Calculated properties

DFT (PBEsol) predicts that C substituting for Ge in zinc-blende SiGe (F-43m) (3.7% C) has a cell length a of 5.512 angstrom, an average distance from the dopant site to its 4 nearest neighbors of 2.033 angstrom and a relative change in mean atomic volume of -2.402 %.
DFT (LDA) predicts that CoCu₂(001) surface (I4/mmm, no. 139) (thickness t = 16.5 Å) has a work function Φ of 5.0 eV.
DFT (LDA) predicts that Ba₂N (dibarium nitride) (R-3m, no. 166) has a density of electronic states g(E) within roughly 0.2 eV on either side of the Fermi level of 0.656 states/eV per atom and a Fermi-surface average of v_F of 3.046 10⁵ m/s.
DFT (PBEsol) gives In3GaAlP5 (Imm2) a cell length a of 4.031 angstrom, a lattice constant b of 4.031 angstrom, a c lattice constant of 28.57 angstrom, a crystal density of 4.263 g cm⁻³, a mean nearest-neighbour distance of 2.444 angstrom and a minimum distance between any two atoms of 2.389 angstrom.
DFT (LDA) predicts that an ultrathin sheet of beta-indium monoselenide (2-layer slab) has a cleavage energy of 0.2 J m⁻².
DFT (PBE) predicts that a neutral V-on-W antisite in VWGe2Si2 (Amm2) (36-atom cell, from the pure elements) has an energy of formation of -0.4 eV.
DFT (PBEsol) predicts that half-Heusler NiMnSb(110) surface (F-43m, no. 216) (thickness t = 8.2 Å) has a surface energy of 1.4 J m⁻².
DFT (LDA) predicts that Ga substituting for Ge in GeSi3C3Sn (P3m1) (1 in 4) (remark: doubtful) has a density of electronic states g(E) within roughly 0.4 eV on either side of the Fermi level of 0.139 states/eV per atom.
DFT (PBE) gives KGdOSe(11-20) surface (R3m, no. 160) (thickness t = 7.7 Å) an ionization potential (IP) of 4.4 eV.
DFT (LDA) gives a (10-10) slab of Nb₂C (diniobium carbide) (thickness ≈ 11 Å, Ti substituted for the outermost Nb) a net magnetic moment μ of 0.1 Bohr magnetons per atom.
DFT (r2SCAN) predicts that Nb replacing Ti (NbTi) in HfTiGa₂As₂ (C2, no. 5) (1 out of 6) (remark: doubtful: it includes the strain energy of another functional's geometry) has a substitution energy of 0.1 eV.
rev-vdW-DF2 gives an ultrathin sheet of orthorhombic thallium fluoride (Pbcm, no. 57) (2-layer slab) a mean nearest-neighbour distance of 2.469 angstrom, a distance between the outermost atomic planes of 9.384 angstrom and an avg. interlayer spacing of 6.223 angstrom.
optB86b-vdW gives ordered PdGe₀.₅Si₀.₅ (Pmc2₁, no. 26) (remark: doubtful) a density of electronic states g(E) within roughly 0.2 eV on either side of the Fermi level of 0.253 states/eV per atom.
DFT (r2SCAN) gives Sn replacing Si (SnSi) in SiO₂ (silica) (P6₃22, no. 182) (1 out of 12) (remark: doubtful: it includes the strain energy of another functional's geometry) a substitution energy of 5.0 eV.
GFN1-xTB (tight binding) gives ordered AlP₀.₁₂₅As₀.₈₇₅ (Cm, no. 8) an average volume per atom of 22 Å³ per atom.
SevenNet-l3i5+D3(BJ) (machine-learned potential) gives the (110) surface of AlSb (aluminum antimonide) (thickness t = 4.4 Å) a surface energy of 0.6 J m⁻².